KOsP₂O₈ (R3̄, no. 148) by r²SCAN -> computed band gap 1.1 eV
CsBeUN3 (P21/m) by r²SCAN -> b-axis hole mass mh,b 1.2 m_e, hole eff. mass (15° from bc-plane normal) 1.5 m_e, mh at 15° to [001] 4.2 m_e
Al₂Mg₂Se₃S₂ (P3̄m1, no. 164) by r2SCAN+rVV10 -> bulk modulus (K) 38.4 GPa
RhPtNaO₄ (Imma, no. 74) by r²SCAN -> energy above the convex hull 2 meV/atom, cohesive energy 4.44 eV atom⁻¹, theoretical density 7.40 g cm⁻³, DFT+SOC formation energy -1.090 eV atom⁻¹